We ran TASK on r2SCAN+rVV10 geometries on hexagonal 2H-MoTe2 (P63/mmc) with Mo sites 4.17% occupied by Nb (5.4×10²⁰ dopants/cm³) (layered bulk, neutral dopants in a periodic supercell, undoped r2SCAN+rVV10 lattice parameters, without SOC) (remark: not checked against measurements) and found that its undoped-host energy of the K conduction-band valley measured from the conduction band minimum is 0.027 eV, its Δ energy of the K conduction valley above the CBM, doped vs. undoped is 0.018 eV, its depth of the valence valley at K below the valence band edge in the undoped host is 0.038 eV and its doping-induced change in the depth of the K valence valley below the VBM is -0.023 eV.